| formula | symmetry | case | theory | remark | result |
|---|---|---|---|---|---|
| Cd4Se3Te | Cm | Br substituting for Se (site 2 of 3), 1 in 12 | PBEsol | - | unit-cell parameter a 16.26 angstrom; b lattice parameter 4.409 angstrom; lattice constant c 7.624 angstrom; average of the 4 shortest interatomic distances from the doping site 2.883 angstrom; change in average atomic volume 1.888 % |
| Al2PAs | R3m | (11-20) surface, 7.9 Å film | PBE+D3 | - | CBM depth below vacuum 4.26 eV |
| Nb₂SC MAX phase (112̄0) | - | 8.2 Å thick | PBEsol | - | mean nearest-neighbour (NN) spacing 2.233 angstrom; film thickness measured between the outermost atomic centers 6.987 angstrom; minimum distance between any two atoms 2.104 angstrom |
| ScGaO₃ | R3c | - | PBE | - | enthalpy of mixing ΔH_mix from the R3̄c end members Sc₂O₃ and Ga₂O₃ 27.05 meV atom⁻¹ |
| cerium hexaboride | Pm3̄m | - | PBEsol | - | net spin moment 0.08 μB per atom |
| Au2Cu3 | C2/m | (001) surface, 11.1 Å film | PBEsol | - | mean nearest-neighbour (NN) spacing 2.547 angstrom; film thickness measured between the outermost atomic centers 9.386 angstrom; minimum distance between any two atoms 2.496 angstrom |
| tungsten trioxide | P4/mmm | neutral W vacancy, -1% biaxial strain in the (001) plane, 32-atom supercell | PBEsol | - | mean radial shift ⟨Δr⟩ of the defect's first neighbours (negative if inward) -0.065 angstrom; maximum host-atom displacement Δr_max 0.223 angstrom |
| MnCoGe (112̄0) | P6₃/mmc | 4.0 Å thick | MACE-MPA-0 (machine-learned potential) | - | specific surface energy 1.42 J m-2 |
| Bi3SbS3Te3 | Pm | sheet, 1 layer | PBE+D3(BJ) | doubtful | CBM depth below vacuum 4.74 eV |
| TaNbO₅ (100) | Pmn2₁ | 3.8 Å thick | PBEsol | - | specific surface energy 0.61 J m-2 |
| BeSiP₂ | - | (112̄0)-oriented film, thickness ≈ 11 Å, indices referred to the ordered cell | HSE03 | - | ionization potential (IP) 5.58 eV |
| LiVO₂ | P4/mmm | Pd on the Li site, 1 of 8 replaced | PBEsol | - | density of states within about 0.4 eV of the Fermi energy 0.574 states/eV per atom; net spin magnetisation per cell 0.000 Bohr magnetons; maximum local spin moment 1.161 Bohr magnetons |
| In₄GaP₅ (112̄0) | R3m | 8.3 Å thick | PBE | - | mean nearest-neighbour (NN) spacing 2.496 angstrom; film thickness measured between the outermost atomic centers 6.855 angstrom; minimum distance between any two atoms 2.344 angstrom |
| Al3BAs4 | P-43m | - | PBE | - | linear birefringence (e-ray index minus o-ray index) 0.000 |
| Ba₂Mg₄PbSb₃ | P4̄m2 | - | vdW-DF-C09 | doubtful: it includes the strain energy of another functional's geometry | formation energy from the elements -0.60 eV/atom |
| antimony trisulfide | R3̄m | As on the S site (6-fold site), (0001)-oriented, in-plane biaxial strain of -0.5%, 1 of 21 sites doped | MACE-MPA-0+D3(BJ) (machine-learned potential) | - | energy of substitution 1.10 eV |